DFT results

[HISS] beta-silicon nitride, missing nitrogen atom complexed with a hafnium atom occupying a silicon lattice site, 3-coordinate N site, mean N–Si bond length 1.73 Å, spin-only moments 1 μB (charge 0) and 0 μB (charge -1) (remark: such values missed their lab check): emission bandwidth at 0 K for electron capture by a center of charge 0 = 0.54 eV, emission FWHM at 0 K for hole capture in charge state -1 = 0.54 eV
[HSE] 4H-SiC (P63mc), Cl on C's site next to vanadium (V, which isn't a vacancy) on Si's site, on the quasi-cubic site of C and the quasi-cubic site of Si, net spin 3 μB at charge +1 and 2 μB at charge 0 (remark: the spin is unsure; depends on the cell's size; such values missed their lab check): emission FWHM at 0 K for hole capture in charge state 0 = 0.45 eV
[HSE] m-hafnium oxide, interstitial nitrogen complexed with a titanium atom occupying a hafnium lattice site, total magnetic moment 1 μB for q = 0 and 0 μB for q = -1 (remark: one charge is never the lowest (negative U); such values missed their lab check): emission bandwidth at 0 K for electron capture by a center of charge 0 = 0.56 eV
[r²SCAN] anatase TiO2 (I41/amd), vanadium (V, which isn't a vacancy) on Ti's site, net spin 0 μB at charge +1 and 1 μB at charge 0 (remark: the host also self-traps holes; such values missed their lab check): emission FWHM at 0 K for hole capture in charge state 0 = 0.49 eV